Computed values

With EAM (force field), we obtain for CoCu4Pd (space group Pmmm, No. 47) a bulk elastic modulus of 131 GPa. With SevenNet-0 (machine-learned potential), we obtain for O2S2Sr2Zr (space group I4/mmm, No. 139) a bulk elastic modulus of 91 GPa. Calculations on C5NbZr5 (space group C2/m, No. 12) with PET-OMAD-S (machine-learned potential) yield a bulk elastic modulus of 191 GPa. Calculations on AgAl6Cu2Pt (space group P3m1, No. 156) with r²SCAN yield a bulk elastic modulus of 122 GPa. With SevenNet-0 (machine-learned potential), we obtain for CaCoNiSi2 (space group I-4, No. 82) a bulk elastic modulus of 109 GPa. Calculations on C4HfSi3 (space group Amm2, No. 38) with MACE-MPA-0 (machine-learned potential) yield a bulk elastic modulus of 176 GPa. With PET-OMat-S (machine-learned potential), we obtain for CoAg4Cu5 (space group P3m1) a bulk elastic modulus of 117 GPa. With HSE, we obtain for cubic Laves phase Ir2La a bulk elastic modulus of 192 GPa. With PET-OMat-S (machine-learned potential), we obtain for BiNiPdSbSr (space group P4/nmm, No. 129) a bulk elastic modulus of 68 GPa. With r²SCAN, we obtain for MoOsTa2 (space group Fm-3m, No. 225) (lattice fixed to that of Ta2MoFe) a bulk elastic modulus of 353 GPa. With HSE03, we obtain for Mn5Pb2Al (space group I4/mmm) (remark: doubtful: it relaxed to a cell whose proportions differ from the given one's by over 8%) a bulk elastic modulus of 42 GPa. Calculations on AuPSr (space group P63/mmc, No. 194) with vdW-DF3-opt2 yield a bulk elastic modulus of 69 GPa. Calculations on Os3Pd4 (space group C2/m) (on the lattice of Fe3Pd4) with PET-OMat-S (machine-learned potential) yield a bulk elastic modulus of 307 GPa. With MACE-MPA-0 (machine-learned potential), we obtain for CoMoPt2 (space group Cmcm, No. 63) a bulk elastic modulus of 270 GPa. Calculations on Co3Mn4Ni (space group P4/mmm, No. 123) with r²SCAN yield a bulk elastic modulus of 193 GPa. With r²SCAN, we obtain for C4MoSi2Ti (space group P3m1, No. 156) a bulk elastic modulus of 206 GPa. With SevenNet-l3i5 (machine-learned potential), we obtain for Pd3Rh5W (space group Imm2, No. 44) a bulk elastic modulus of 239 GPa. With r²SCAN, we obtain for AsAu2Cs4P (space group Amm2, No. 38) a bulk elastic modulus of 19 GPa. Calculations on CuFeNi6 (space group P4/mmm, No. 123) with PET-OMat-S (machine-learned potential) yield a bulk elastic modulus of 187 GPa. Calculations on As4BGa4P (space group Imm2, No. 44) with PET-MAD-S 1.6 (machine-learned potential) yield a bulk elastic modulus of 76 GPa. With GGA-PBEsol, we obtain for Rb2MnBr4 (space group I4/mmm) (remark: not the ground state) a bulk elastic modulus of 19 GPa. With HSE, we obtain for Ga2Pt2Zn (space group P-3m1, No. 164) a bulk elastic modulus of 149 GPa. With GGA-PBEsol, we obtain for Li2HgSiSe4 (space group I-42m) a bulk elastic modulus of 38 GPa. Calculations on silver phosphide (Ag3P) (space group Pm-3m, No. 221) with HSE yield a bulk elastic modulus of 46 GPa.